Task: estimate the r²SCAN+rVV10 result for initially bare rutile TiO2(110), after adsorbing 2.6 HF per nm² (1.15 nm² cell) (remark: a rebuilt layer, which a real surface needn't reach; sensitive to the slab's thickness).
Answer: valence band edge of the top half of the slab, referenced to the vacuum level -7.78 eV and vacuum-referenced CBM projected on the upper half of the slab -5.22 eV

Task: estimate the HSE06//r²SCAN+rVV10 result for Si(110) terminated with 1 ML H (one per top Si atom) and loaded with 1.6 HCl/nm² (1.25 nm² cell) (remark: a rebuilt layer, which a real surface needn't reach; r2SCAN+rVV10 missed its lab check on level shifts).
Answer: valence band edge of the top half of the slab, referenced to the vacuum level -5.44 eV and vacuum-referenced CBM projected on the upper half of the slab -3.74 eV

Q: What does r²SCAN+rVV10 give for hydroxylated rutile SnO2(110), with 4.7 terminal OH and 4.7 bridging OH per nm², after adsorbing 1.6 HF per nm² (1.29 nm² cell) (remark: sensitive to the slab's thickness)?
A: The valence band edge of the top half of the slab, referenced to the vacuum level is -7.40 eV and the vacuum-referenced CBM projected on the upper half of the slab is -5.12 eV.

Task: estimate the HSE06//r²SCAN+rVV10 result for 4H-SiC(0001), with one H on each top Si atom, after adsorbing 8.1 H per nm² (0.98 nm² cell) (remark: a rebuilt layer, which a real surface needn't reach; on the hexagonally stacked one of this polytype's two terraces; r2SCAN+rVV10 missed its lab check on level shifts).
Answer: valence band edge of the top half of the slab, referenced to the vacuum level -6.41 eV and vacuum-referenced CBM projected on the upper half of the slab -2.71 eV

Task: estimate the HSE06//r²SCAN+rVV10 result for β-Si3N4(0001) (6.0 NH2/nm², 6.0 NH/nm²) after uptake of 4.0 HF/nm² (1.50 nm² cell).
Answer: valence band edge of the top half of the slab, referenced to the vacuum level -5.62 eV and vacuum-referenced CBM projected on the upper half of the slab -0.69 eV

Q: What does r²SCAN+rVV10 give for the (111) surface of cubic bixbyite In2O3, initially clean, following adsorption of 10.1 HF nm⁻² (1.78 nm² cell) (remark: a rebuilt layer, which a real surface needn't reach)?
A: The valence band edge of the top half of the slab, referenced to the vacuum level is -7.61 eV and the vacuum-referenced CBM projected on the upper half of the slab is -4.09 eV.

Task: estimate the HSE06//r²SCAN+rVV10 result for restructured pre-fluorinated wurtzite ZnO(10-10) carrying F, following adsorption of 6.0 HF nm⁻² (1.34 nm² cell) (remark: a rebuilt layer, which a real surface needn't reach).
Answer: valence band edge of the top half of the slab, referenced to the vacuum level -8.26 eV and vacuum-referenced CBM projected on the upper half of the slab -4.78 eV

Q: What does r²SCAN+rVV10 give for fluorinated MgO(111) with 13.1 bridging F atoms per nm², in which 3.3 O atoms per nm² are then each replaced by 2 F (0.92 nm² cell) (remark: a rebuilt layer, which a real surface needn't reach)?
A: The valence band edge of the top half of the slab, referenced to the vacuum level is -7.84 eV and the vacuum-referenced CBM projected on the upper half of the slab is -2.00 eV.